Simulation summary

We ran PET-OMat-S (machine-learned potential) on rhombohedral B2FeO6Y in R-3 (remark: not the ground state) and found that its polycrystalline shear modulus in the Voigt-Reuss-Hill approximation is 66.37 GPa, its Young's modulus (Voigt–Reuss–Hill average) is 173.3 GPa, its elastic stiffness constant C11 is 293.5 GPa, its elastic stiffness constant C12 is 116.9 GPa, its elastic stiffness constant C13 is 95.63 GPa and its elastic stiffness constant C33 is 181.7 GPa.

When Na2InGaSe4 in I-4 is calculated with PET-MAD-S 1.6 (machine-learned potential), the polycrystalline shear modulus in the Voigt-Reuss-Hill approximation is 8.55 GPa, the Young's modulus (Voigt–Reuss–Hill average) is 23.26 GPa, the highest phonon frequency at q = 0 for the cell used in the calculation is 243.5 cm^-1, the Poisson's ratio (Voigt–Reuss–Hill average) is 0.360, the isotropic aggregate VP is 3.135 km s⁻¹ and the transverse acoustic velocity vT in polycrystalline form is 1.464 km s⁻¹.

We ran MACE-MPA-0 (machine-learned potential) on trigonal AlRh2Si2 in P-3m1 and found that its polycrystalline shear modulus in the Voigt-Reuss-Hill approximation is 61.31 GPa, its Young's modulus (Voigt–Reuss–Hill average) is 165.6 GPa, its elastic stiffness constant C11 is 261.3 GPa, its elastic stiffness constant C12 is 113.4 GPa, its elastic stiffness constant C13 is 151.6 GPa and its elastic stiffness constant C33 is 329.0 GPa.

We ran PBEsol on trigonal As2C2TaTi3 in P3m1 and found that its polycrystalline shear modulus in the Voigt-Reuss-Hill approximation is 94.87 GPa, its Young's modulus (Voigt–Reuss–Hill average) is 244.8 GPa, its elastic stiffness constant C11 is 266.1 GPa, its elastic stiffness constant C12 is 159.1 GPa, its elastic stiffness constant C13 is 145.4 GPa and its elastic stiffness constant C33 is 323.5 GPa.

When tetragonal Cu3Mg2Nb in P4/mmm is calculated with MACE-MPA-0 (machine-learned potential), the polycrystalline shear modulus in the Voigt-Reuss-Hill approximation is 33.07 GPa, the Young's modulus (Voigt–Reuss–Hill average) is 87.49 GPa, the elastic stiffness constant C11 is 108.2 GPa, the elastic stiffness constant C12 is 61.25 GPa, the elastic stiffness constant C13 is 77.53 GPa and the elastic stiffness constant C33 is 92.41 GPa.

When rhombohedral AsAuSr2 in R3m is calculated with MACE-MPA-0 (machine-learned potential), the polycrystalline shear modulus in the Voigt-Reuss-Hill approximation is 12.54 GPa, the Young's modulus (Voigt–Reuss–Hill average) is 33.48 GPa, the E − E(Fm-3m) is 64.80 meV per atom, the Poisson's ratio (Voigt–Reuss–Hill average) is 0.335, the isotropic aggregate VP is 3.002 km s⁻¹ and the transverse acoustic velocity vT in polycrystalline form is 1.495 km s⁻¹.

We ran PET-OMAD-S (machine-learned potential) on rhombohedral CdS7Zn6 in R3m and found that its polycrystalline shear modulus in the Voigt-Reuss-Hill approximation is 30.23 GPa, its Young's modulus (Voigt–Reuss–Hill average) is 79.66 GPa, its elastic stiffness constant C11 is 119.6 GPa, its elastic stiffness constant C12 is 51.15 GPa, its elastic stiffness constant C13 is 44.48 GPa and its elastic stiffness constant C33 is 135.8 GPa.

When orthorhombic O8Sn3Zr in Immm is calculated with PET-OMAD-S (machine-learned potential), the polycrystalline shear modulus in the Voigt-Reuss-Hill approximation is 58.03 GPa, the Young's modulus (Voigt–Reuss–Hill average) is 157.8 GPa, the highest phonon frequency at q = 0 for the cell used in the calculation is 741.0 cm^-1, the alloy formation enthalpy from the P42/mnm parent compounds SnO2 and ZrO2 is 19.45 meV per atom, the Poisson's ratio (Voigt–Reuss–Hill average) is 0.360 and the isotropic aggregate VP is 6.409 km s⁻¹.

When tetragonal CuGa3Sb2Te2 in P-4m2 is calculated with PET-MAD-S 1.6 (machine-learned potential), the polycrystalline shear modulus in the Voigt-Reuss-Hill approximation is 26.52 GPa, the Young's modulus (Voigt–Reuss–Hill average) is 67.50 GPa, the elastic stiffness constant C11 is 89.80 GPa, the elastic stiffness constant C12 is 19.78 GPa, the elastic stiffness constant C13 is 38.47 GPa and the elastic stiffness constant C33 is 71.64 GPa.

We ran PBEsol on triclinic Ge3HfO12Sr4 in P-1 and found that its polycrystalline shear modulus in the Voigt-Reuss-Hill approximation is 80.95 GPa, its Young's modulus (Voigt–Reuss–Hill average) is 210.2 GPa, its Poisson's ratio (Voigt–Reuss–Hill average) is 0.298, its isotropic aggregate VP is 6.489 km s⁻¹ and its transverse acoustic velocity vT in polycrystalline form is 3.478 km s⁻¹.

When monoclinic BiCl2ScSe2 in Cm is calculated with rVV10, the polycrystalline shear modulus in the Voigt-Reuss-Hill approximation is 13.57 GPa, the Young's modulus (Voigt–Reuss–Hill average) is 34.54 GPa, the highest phonon frequency at q = 0 for the cell used in the calculation is 284.5 cm^-1, the alloy formation enthalpy from the P63mc parent compounds BiSeCl and ScSeCl is -15.37 meV per atom, the Poisson's ratio (Voigt–Reuss–Hill average) is 0.273 and the directionally averaged hole effective mass (harmonic mean) is 2.215 m_0.

When Mg2PtRhCu4 in I4/mmm is calculated with PET-OMat-S (machine-learned potential), the polycrystalline shear modulus in the Voigt-Reuss-Hill approximation is 55.02 GPa, the Young's modulus (Voigt–Reuss–Hill average) is 144.0 GPa, the highest phonon frequency at q = 0 for the cell used in the calculation is 320.4 cm^-1, the alloy formation enthalpy from the P4/mmm parent compounds MgRhCu2 and MgPtCu2 is 2.053 meV per atom, the Poisson's ratio (Voigt–Reuss–Hill average) is 0.308 and the isotropic aggregate VP is 4.685 km s⁻¹.

When tetragonal AgGaHg2Te4 in I-42m is calculated with PET-OMAD-S (machine-learned potential), the polycrystalline shear modulus in the Voigt-Reuss-Hill approximation is 14.63 GPa, the Young's modulus (Voigt–Reuss–Hill average) is 39.48 GPa, the elastic stiffness constant C11 is 56.20 GPa, the elastic stiffness constant C12 is 38.85 GPa, the elastic stiffness constant C13 is 37.62 GPa and the elastic stiffness constant C33 is 53.95 GPa.

We ran MACE-MPA-0 (machine-learned potential) on tetragonal Ru3Ti5 in P4/mmm and found that its polycrystalline shear modulus in the Voigt-Reuss-Hill approximation is 83.20 GPa, its Young's modulus (Voigt–Reuss–Hill average) is 217.7 GPa, its elastic stiffness constant C11 is 357.8 GPa, its elastic stiffness constant C12 is 94.62 GPa, its elastic stiffness constant C13 is 112.3 GPa and its elastic stiffness constant C33 is 349.2 GPa.

When Zn5SeTe4 in R3m is calculated with PET-OMat-S (machine-learned potential), the polycrystalline shear modulus in the Voigt-Reuss-Hill approximation is 20.91 GPa, the Young's modulus (Voigt–Reuss–Hill average) is 54.28 GPa, the elastic stiffness constant C11 is 78.30 GPa, the elastic stiffness constant C12 is 32.07 GPa, the elastic stiffness constant C13 is 24.19 GPa and the elastic stiffness constant C33 is 85.01 GPa.

When Ti3Pt2NiGa3 in P-62m is calculated with PET-OMat-S (machine-learned potential), the polycrystalline shear modulus in the Voigt-Reuss-Hill approximation is 68.15 GPa, the Young's modulus (Voigt–Reuss–Hill average) is 176.8 GPa, the elastic stiffness constant C11 is 253.1 GPa, the elastic stiffness constant C12 is 107.3 GPa, the elastic stiffness constant C13 is 118.3 GPa and the elastic stiffness constant C33 is 154.4 GPa.

When monoclinic Al4As2NP in Pm is calculated with GFN1-xTB (tight binding), the polycrystalline shear modulus in the Voigt-Reuss-Hill approximation is 31.13 GPa, the Young's modulus (Voigt–Reuss–Hill average) is 81.34 GPa, the Poisson's ratio (Voigt–Reuss–Hill average) is 0.306, the HV (empirical estimate) is 4.701 GPa, the isotropic aggregate VP is 5.797 km s⁻¹ and the transverse acoustic velocity vT in polycrystalline form is 3.062 km s⁻¹.

We ran r²SCAN on triclinic Cd4Mg2S3SeTe2 in P1 and found that its polycrystalline shear modulus in the Voigt-Reuss-Hill approximation is 16.21 GPa, its Young's modulus (Voigt–Reuss–Hill average) is 43.92 GPa, its highest phonon frequency at q = 0 for the cell used in the calculation is 338.5 cm^-1, its alloy formation enthalpy from the Imm2 parent compounds MgCd2S2Te and MgCd2Se2Te is 1.399 meV per atom, its Poisson's ratio (Voigt–Reuss–Hill average) is 0.355 and its isotropic aggregate VP is 3.974 km s⁻¹.

We ran PET-OMAD-S (machine-learned potential) on rhombohedral MgPb3SnTe5 in R3m and found that its polycrystalline shear modulus in the Voigt-Reuss-Hill approximation is 20.18 GPa, its Young's modulus (Voigt–Reuss–Hill average) is 51.96 GPa, its elastic stiffness constant C11 is 65.13 GPa, its elastic stiffness constant C12 is 22.91 GPa, its elastic stiffness constant C13 is 33.71 GPa and its elastic stiffness constant C33 is 55.85 GPa.

When cubic Ag2HfIn in F-43m is calculated with PET-OMAD-S (machine-learned potential), the polycrystalline shear modulus in the Voigt-Reuss-Hill approximation is 17.00 GPa, the Young's modulus (Voigt–Reuss–Hill average) is 48.41 GPa, the elastic stiffness constant C11 is 108.3 GPa, the elastic stiffness constant C12 is 105.0 GPa, the elastic stiffness constant C44 is 49.07 GPa and the Poisson's ratio (Voigt–Reuss–Hill average) is 0.424.

We ran PBEsol+D3(BJ) on tetragonal AsCuGa2S2 in I-4m2 and found that its polycrystalline shear modulus in the Voigt-Reuss-Hill approximation is 36.50 GPa, its Young's modulus (Voigt–Reuss–Hill average) is 96.08 GPa, its elastic stiffness constant C11 is 149.0 GPa, its elastic stiffness constant C12 is 42.89 GPa, its elastic stiffness constant C13 is 71.09 GPa and its elastic stiffness constant C33 is 116.3 GPa.

When orthorhombic Ba2MgSe3 in Immm is calculated with PET-MAD-S 1.6 (machine-learned potential), the polycrystalline shear modulus in the Voigt-Reuss-Hill approximation is 23.70 GPa, the Young's modulus (Voigt–Reuss–Hill average) is 60.35 GPa, the Poisson's ratio (Voigt–Reuss–Hill average) is 0.273, the isotropic aggregate VP is 3.979 km s⁻¹, the transverse acoustic velocity vT in polycrystalline form is 2.223 km s⁻¹ and the Debye temperature from elastic constants is 234.8 K.

When MgCd2ZnO4 in Amm2 is calculated with PET-OMat-S (machine-learned potential), the polycrystalline shear modulus in the Voigt-Reuss-Hill approximation is 31.37 GPa, the Young's modulus (Voigt–Reuss–Hill average) is 85.56 GPa, the Poisson's ratio (Voigt–Reuss–Hill average) is 0.364, the isotropic aggregate VP is 5.200 km s⁻¹, the transverse acoustic velocity vT in polycrystalline form is 2.407 km s⁻¹ and the Debye temperature from elastic constants is 331.0 K.

We ran PET-MAD-S 1.6+D3(BJ) (machine-learned potential) on triclinic ordered AuSI0.25Br0.75 in P1 and found that its polycrystalline shear modulus in the Voigt-Reuss-Hill approximation is 12.20 GPa, its Young's modulus (Voigt–Reuss–Hill average) is 31.08 GPa, its highest phonon frequency at q = 0 for the cell used in the calculation is 415.3 cm^-1, its alloy formation enthalpy from the P-1 parent compounds AuSBr and AuSI is 0.338 meV per atom, its Poisson's ratio (Voigt–Reuss–Hill average) is 0.274 and its isotropic aggregate VP is 2.417 km s⁻¹.